AlN2Sc (P4/mmm, no. 123) was studied in PW91, where its electron band mass equals 0.24 mₑ.
Within DFT (LDA), vacancy-ordered double perovskite Cl6Cs2Pt (+1% uniaxial strain along [111]) is found to have an electron band mass of 0.79 mₑ.